Computed values

C10H10Cl2HgN6O2 (P-1, triclinic) / r2SCAN+rVV10 / energy separation ΔE to the next valence band 0.14 eV
PbSn(AsO4)2 (C2/m, monoclinic) / DFT (r2SCAN) / energy separation ΔE to the next valence band 0.04 eV